- the gas-phase ligand exchange Zr(C2H5)F3 + Zn(C2H5)2 → Zr(C2H5)2F2 + Zn(C2H5)F: ωB97X-D3(BJ) distance between the Zr and F atoms of the reacting bond in the first reactant 1.91 Å, Mayer's bond order for the reacting zirconium-fluorine bond in the first-listed reactant 0.91, first reactant's Hirshfeld charge on zirconium 0.93 e, separation between the Zn and C atoms of the second reactant's reacting bond 1.96 Å, BO_Mayer(Zn–C) of the reacting bond in reactant 2 0.97, zinc partial charge in reactant 2 (Hirshfeld scheme) 0.48 e